DFT-r2SCAN gives a neutral Pt interstitial in PtAu4 in I4/m (30-atom cell) a density of states within about 0.4 eV of the Fermi level of 0.377 states/eV per atom.
rVV10 gives Te_S (site 4 of 4) in TaPt3S4Se4 in P3m1 (site fraction 1/12) a density of states within about 0.4 eV of the Fermi level of 0.275 states/eV per atom.
DFT-r2SCAN gives a neutral As interstitial in CaNi2SiAs in I4mm (25-atom cell) a density of states within about 0.4 eV of the Fermi level of 0.436 states/eV per atom.
HSE12s gives Pd_i^0 in La2Pd6Sn in P-3 (calculated in a cell of 27 atoms) (remark: doubtful: the average over energy may be far from the value at the Fermi level itself, and can even change the other way) a density of states within about 0.4 eV of the Fermi level of 0.428 states/eV per atom.